DFT results

Q: What does PBEsol give for La6CuNi3 (Amm2) (remark: doubtful: the cell and its end members may not have kept one structure)?
A: The ΔE_mix vs. I4/mmm La3Cu2 and I4/mmm La3Ni2 is 3.468 meV/atom.